At the r2SCAN meta-GGA level, heavily fluorine-doped GaN (P63mc, 6.25% of the nitrogen replaced, 2.7×10²¹ dopant atoms/cm³) (periodic array of neutral dopants, at the undoped r2SCAN lattice, second-lowest competing form, site symmetry m) (remark: not checked against measurements) shows an energy relative to the preferred form with site symmetry m of 0.19 eV, a mean radius R1 of the first coordination shell of F of 2.182 Å, a smallest first-neighbour distance around fluorine of 1.879 Å, a longest F nearest-neighbor bond length of 2.455 Å and a magnitude of the F off-centring from the lattice site of 0.85 Å.
According to r2SCAN meta-GGA, phosphorus-doped R3m InGaZnO4 with a dopant concentration of 1.4×10²¹ cm⁻³ (11.1% of the indium sites) (crystal with Ga and Zn in separate layers, periodic array of neutral dopants, at the undoped r2SCAN lattice, third-lowest competing form, site symmetry m) (remark: not checked against measurements) has an energy relative to the preferred form with site symmetry m of 0.96 eV, a mean radius R1 of the first coordination shell of P of 1.788 Å, a smallest first-neighbour distance around phosphorus of 1.782 Å, a longest P nearest-neighbor bond length of 1.813 Å and a magnitude of the P off-centring from the lattice site of 0.02 Å.
At the r2SCAN+rVV10 level, 2H-WS2 (space group P63/mmc) with Cl replacing 1% of the S atoms (3.7×10²⁰ cm⁻³) (bulk layered crystal, periodic array of neutral dopants, at the undoped r2SCAN+rVV10 lattice, a competing form, site symmetry 3m) (remark: not checked against measurements) shows an energy relative to the preferred form with site symmetry m of 0.05 eV, a mean radius R1 of the first coordination shell of Cl of 2.506 Å and a magnitude of the Cl off-centring from the lattice site of 0.11 Å.